DFT results

## amorphous InGaZnO4 with a low mass density of 4.75 g cm⁻³, O atom (bonded to 1 In and 2 Ga; 3.17 Å from the defect) at interstitial H (charge +1; as a hydroxyl; nearest metals Ga at 2.5 Å, Ga at 2.7 Å, In at 2.8 Å, Ga at 3.3 Å and Ga at 3.9 Å)
r2SCAN meta-GGA results
remark: such values missed their lab check; a learned potential made the glass; includes a lasting rearrangement of the glass
electric quadrupole coupling constant C_Q of the O-17 nucleus: 5.64 MHz
quadrupolar asymmetry parameter η_Q: 0.45